{"formula": "Hf3C2N", "sg": "Immm", "case": "(010) surface, 6.8 Å thick", "xc": "GGA-PBEsol", "electronic density of states near the Fermi level (within about 0.2 eV) [states/eV per atom]": 0.242}
{"formula": "NiCu", "case": "(100) slab, thickness ≈ 8 Å, indexed as {111} in the underlying cubic cell, Fe substituted for the outermost Cu", "xc": "GGA-PBEsol", "remark": "doubtful", "electronic density of states near the Fermi level (within about 0.2 eV) [states/eV per atom]": 1.062, "largest atomic spin magnetic moment [μ_B]": 2.820}
{"formula": "C14 HfAl2", "sg": "P63/mmc", "case": "(10-10) surface, 4.5 Å thick", "xc": "GGA-PBEsol", "electronic density of states near the Fermi level (within about 0.2 eV) [states/eV per atom]": 0.800}
{"formula": "C49 HfSi2", "case": "(110) surface, 3.6 Å thick", "xc": "PW91", "remark": "doubtful", "electronic density of states near the Fermi level (within about 0.2 eV) [states/eV per atom]": 0.627}
{"formula": "AuCuSn2", "case": "(10-10) slab, slab thickness of about 8 Å", "xc": "PBE+D3", "electronic density of states near the Fermi level (within about 0.2 eV) [states/eV per atom]": 0.609}
{"formula": "CuIn2", "sg": "C2/m", "case": "(010) surface, 7.1 Å film", "xc": "GGA-PBE", "remark": "doubtful", "electronic density of states near the Fermi level (within about 0.2 eV) [states/eV per atom]": 0.377}
{"formula": "CoAgIr", "sg": "Imm2", "case": "(100) surface, 4.0 Å thick", "xc": "GGA-PBEsol", "electronic density of states near the Fermi level (within about 0.2 eV) [states/eV per atom]": 1.584, "largest atomic spin magnetic moment [μ_B]": 2.021}
{"formula": "NiCu2Al", "sg": "R-3m", "case": "(11-20) surface, 7.8 Å thick", "xc": "r²SCAN", "electronic density of states near the Fermi level (within about 0.2 eV) [states/eV per atom]": 0.580}
{"formula": "AuMg", "case": "(110) slab, around 9 angstroms thick, outermost gold swapped out for silver", "xc": "GGA-PBEsol", "electronic density of states near the Fermi level (within about 0.2 eV) [states/eV per atom]": 0.382}
{"formula": "TaSiC2", "sg": "R3m", "case": "(11-20) surface, 8.0 Å thick", "xc": "r²SCAN", "electronic density of states near the Fermi level (within about 0.2 eV) [states/eV per atom]": 0.204}
{"formula": "InAlAs2", "sg": "P-3m1", "case": "(10-10) surface, 13.3 Å thick", "xc": "r²SCAN", "electronic density of states near the Fermi level (within about 0.2 eV) [states/eV per atom]": 0.397}
{"formula": "MoNbAs2", "sg": "P-3m1", "case": "(10-10) surface, 5.8 Å film", "xc": "RPBE", "electronic density of states near the Fermi level (within about 0.2 eV) [states/eV per atom]": 0.921}